Simulation summary

PBEsol run on rhombohedral Mo2Hf3N5 (#166) finished: volume = 10.7 Å³/atom
PET-MAD-S 1.6 (machine-learned potential) run on monoclinic Si4CGe3 (#6), +2.4% uniaxial strain along [001] finished: volume = 18.7 Å³/atom
PET-MAD-S 1.6 (machine-learned potential) run on AuGaTe2 (P3m1), -1% biaxial strain in the (0001) plane finished: volume = 30.5 Å³/atom
revPBE+D3(BJ) run on tetragonal AuSbS2 (#99) finished: volume = 21.0 Å³/atom